At the r²SCAN level, Cs2PdHg2Cl8 (space group C2/m) (on the lattice of Rb2PdHg2Cl8) (remark: doubtful) shows a hole effective mass (harmonic mean over directions) of 3.377 m_0.
According to rVV10, C2H4N2S2 (space group P21/c) (at 2 GPa) (remark: doubtful) has a hole effective mass (harmonic mean over directions) of 2.267 m_0.
At the r²SCAN level, BaSr2O3 (space group C2/m, no. 12) (remark: doubtful) shows a hole effective mass (harmonic mean over directions) of 1.200 m_0.
According to r²SCAN, HgCd2SSe2 (space group Imm2, no. 44) has a hole effective mass (harmonic mean over directions) of 0.187 m_0, a G_VRH of 14.99 GPa, a Hill-averaged Young's modulus of 41.15 GPa, a Poisson's ratio νH in the Hill approximation of 0.372 and a longitudinal wave speed cL in a polycrystal of 3.474 km s⁻¹.
According to TASK, GaVO4 (gallium orthovanadate) (space group Cmmm, no. 65) has a hole effective mass (harmonic mean over directions) of 1.741 m_0.
At the r²SCAN level, K3SbO4 (space group P-43n, no. 218) (remark: doubtful) shows a hole effective mass (harmonic mean over directions) of 6.845 m_0.
At the r2SCAN+rVV10 level, Sr2TaNbN2O4 (space group P4cc, no. 103) (remark: doubtful) shows a hole effective mass (harmonic mean over directions) of 0.536 m_0.
At the r2SCAN+D4 level, C10H15N3O8 (space group P1, no. 1) (remark: doubtful) shows a hole effective mass (harmonic mean over directions) of 3.148 m_0.